Calculated properties

Calculations on orthorhombic K$_{2}$EuF$_{6}$ (Immm) (temperature: 300 K) with r2SCAN yield a median speed (heat carriers along the worst direction) of 1.5 km/s and a median lifetime (heat carriers along the worst direction) of 8.6 ps.
Calculations on hexagonal CsNiF$_{3}$ (temperature: 300 K) with r2SCAN+U yield a median speed (heat carriers along the worst direction) of 1.3 km/s and a median lifetime (heat carriers along the worst direction) of 3.8 ps.
With r2SCAN, we obtain for monoclinic Ru(TeO$_{3}$)$_{2}$ (P2$_{1}$/c) (temperature: 600 K) a median speed (heat carriers along the worst direction) of 1.3 km/s and a median lifetime (heat carriers along the worst direction) of 8.5 ps.
With r2SCAN+rVV10, we obtain for hexagonal WMo$_{3}$Te$_{2}$Se$_{6}$ (P$\bar{6}$m2) (temperature: 300 K) a median speed (heat carriers along the worst direction) of 1.2 km/s and a median lifetime (heat carriers along the worst direction) of 110 ps.